1. Ni-Cu-Ga compound NiCuGa in P3m1, No. 156: DFT-LDA formation energy -0.04 eV per atom
2. c-boron arsenide: DFT (PBE) formation energy -0.01 eV per atom
3. tantalum niobium nitride (Ta<sub>2</sub>NbN<sub>3</sub>) in P-6, No. 174: DFT (PBEsol) formation energy -1.34 eV per atom
4. Sc-In compound Sc<sub>2</sub>In in P6<sub>3</sub>/mmc, No. 194: r2SCAN meta-GGA formation energy -0.48 eV per atom
5. hafnium germanide (Hf<sub>3</sub>Ge) in Pm-3n, No. 223: TPSS (remark: doubtful: it includes the strain energy of another functional's geometry) formation energy -0.27 eV per atom
6. Ag-Sn compound AgSn<sub>2</sub> in Fm-3m, No. 225: r2SCAN meta-GGA formation energy 0.13 eV per atom
7. WGeTi in I4mm, No. 107: SevenNet-l3i5 (machine-learned potential) formation energy -0.33 eV per atom
8. Ru-Cu-Al compound RuCu<sub>2</sub>Al in F-43m, No. 216: MACE-MPA-0 (machine-learned potential) formation energy -0.16 eV per atom
9. gold zinc arsenide (AuZnAs) in F-43m, No. 216: LAK formation energy 0.07 eV per atom
10. HfNi2Si2 in I4/mmm: DFT-LDA formation energy -0.84 eV per atom
11. InB<sub>3</sub>P<sub>4</sub> in I-42m, No. 121: PET-OMAD-S (machine-learned potential) formation energy -0.10 eV per atom
12. TaVCN in P-6m2, No. 187: DFT (PBEsol) formation energy -0.74 eV per atom
13. sodium mercury selenide (Na<sub>2</sub>HgSe<sub>2</sub>) in I4/mmm, No. 139: DFT (PBE) formation energy -0.76 eV per atom
14. magnesium zinc sulfide (MgZn<sub>2</sub>S<sub>3</sub>) in I-4m2, No. 119: DFT (PBEsol) formation energy -1.00 eV per atom
15. TiNbCP in P4/mmm, No. 123: DFT (PBE) formation energy -0.58 eV per atom
16. Ba-Li compound Ba<sub>3</sub>Li in Fm-3m, No. 225: DFT (PBEsol) formation energy 0.12 eV per atom